Simulation summary

| Crystal | Symmetry | Case | Functional | Result |
|---|---|---|---|---|
| CaCu<sub>2</sub>O<sub>4</sub> | I4<sub>1</sub>/a | Zn-for-Cu substitution (ZnCu), 1 in 8 | HSE | calculated width of the largest electronic gap close to E<sub>F</sub> 1.352 eV; calculated highest occupied to lowest unoccupied eigenvalue gap 1.352 eV; net spin magnetisation per cell 1 μB; largest local spin magnetic moment μ<sub>spin</sub> 0.189 μB |
| Hf<sub>8</sub>C<sub>3</sub>N<sub>2</sub> | C2/m | neutral Hf vacancy (VHf) (next to 3 C and 1 N), 26-atom cell | GGA-PBEsol | DOS near E<sub>F</sub> (about ±0.4 eV) 0.400 states/eV per atom |